* monoclinic Hf$_{2}$MnS$_{4}$ (No. 12): SevenNet-l3i5 (machine-learned potential) energy of formation -1.3 eV per atom
* hexagonal Lu$_{2}$AsTe (No. 187): HSE06 (remark: doubtful: it includes the strain energy of another functional's geometry) energy of formation -1.5 eV per atom
* rhombohedral AuIn$_{2}$Bi (No. 160): SevenNet-0 (machine-learned potential) energy of formation -0.1 eV per atom
* tetragonal MoInOF$_{2}$ (No. 123): MS0 (remark: doubtful: it includes the strain energy of another functional's geometry) energy of formation -1.5 eV per atom
* orthorhombic Rh$_{6}$ZnPt (No. 65): HSE06 energy of formation -0.2 eV per atom
* trigonal CoAu$_{5}$Al$_{2}$Bi$_{2}$ (No. 156): mBEEF (remark: doubtful: it includes the strain energy of another functional's geometry) energy of formation -0.1 eV per atom
* orthorhombic Cd4SSeTe2 (Cmmm): PET-OMAD-S (machine-learned potential) energy of formation -0.3 eV per atom
* tetragonal BaFeO$_{2}$H (No. 123): PBEsol energy of formation -1.6 eV per atom
* tetragonal CsMn$_{4}$O$_{5}$F (No. 115): PBE+U energy of formation -1.8 eV per atom
* rhombohedral In$_{4}$GaAs$_{4}$Sb (No. 160): PBEsol energy of formation -0.2 eV per atom
* rhombohedral CaBi$_{2}$NbO$_{6}$ (No. 146): PBEsol energy of formation -2.1 eV per atom
* tetragonal Ba$_{4}$PTe$_{2}$Br (No. 139): PBEsol energy of formation -1.7 eV per atom
* orthorhombic MgIrRuNiC (No. 47): r2SCAN+rVV10 energy of formation 0.0 eV per atom
* rhombohedral Y$_{3}$P$_{2}$ (No. 166): OFR2 energy of formation -1.4 eV per atom
* cubic BaSrScFeO6 (F-43m): r²SCAN energy of formation -2.8 eV per atom
* Au2AgSn6 (C2/m): PBEsol energy of formation -0.1 eV per atom